- In4TeSSe2, freestanding sheet: PBE+D3(BJ) theoretical smallest direct gap 1.433 eV
- ThAu (space group Cmcm): PBEsol (remark: without LO-TO splitting) highest zone-center phonon 134 cm⁻¹
- ordered Li3P0.5As0.5 (space group P-6m2, no. 187), +1.5% biaxial strain in the (10-10) plane: PBEsol electron effective mass 0.30 electron masses
- Al2ScBiO6 (space group P2_1/c, no. 14): PBE (remark: doubtful: it includes the strain energy of another functional's geometry) formation energy -2.48 eV per atom
- Ni3PdGe4 (space group Pm, no. 6): PBE lattice constant a 5.506 Å, lattice constant b 3.517 Å, lattice constant c 5.981 Å, density 8.216 g/cm³, mean distance to the nearest neighbour 2.396 Å, β of the conventional cell 90.22 °
- CuPt-ordered In0.5Ga0.5As (space group R3m, no. 160): revPBE (remark: doubtful: it includes the strain energy of another functional's geometry) formation energy -0.29 eV per atom
- Sn3Cu6Ag6Sb (space group Pmm2, no. 25), -4.5% biaxial strain in the (001) plane: PBEsol lattice constant a 4.309 Å, lattice constant b 5.522 Å, lattice constant c 10.75 Å, density 9.779 g/cm³, mean distance to the nearest neighbour 2.687 Å, shortest distance from Ag to its first shell of neighbours 2.668 Å
- ordered CdS0.25Se0.75 (space group Cm, no. 8), +2% uniaxial strain along [010]: AM05 energy relative to the unstrained cell 1.537 meV/atom, uniaxial stress, positive in tension 0.911 GPa
- W2TiTa2C5 (space group C2/m, no. 12): LDA volume 10.3 Å³ per atom
- fluorite-type cobalt disilicide, -3% biaxial strain in the (001) plane: GFN1-xTB (tight binding) (remark: without LO-TO splitting) highest zone-center phonon 358 cm⁻¹
- InLa (space group Pm-3m), on the lattice of ThLa: rev-vdW-DF2 density of states within about 0.2 eV of the Fermi level 0.674 states/eV per atom, mean Fermi velocity 3.555 10⁵ m/s
- SnKCsCl6 (space group F-43m, no. 216), -1.6% uniaxial strain along [001]: WC (remark: doubtful) hole mass (harmonic mean over directions) 1.841 m_e
- Re2Se3Te (space group P-3m1): optB88-vdW volume 22.7 Å³ per atom
- rutile tin(IV) oxide, -3% uniaxial strain along [001]: PET-OMat-S (machine-learned potential) energy relative to the unstrained cell 10.67 meV/atom, uniaxial stress, positive in tension -9.092 GPa
- silver antimony disulfide (space group Pmmm, no. 47): PW91 density of states within about 0.2 eV of the Fermi level 0.521 states/eV per atom, mean Fermi velocity 5.387 10⁵ m/s
- Ti6CN5 (space group P2/m), +1.5% uniaxial strain along [010]: MACE-MPA-0 (machine-learned potential) energy relative to the unstrained cell 2.853 meV/atom, uniaxial stress, positive in tension 6.305 GPa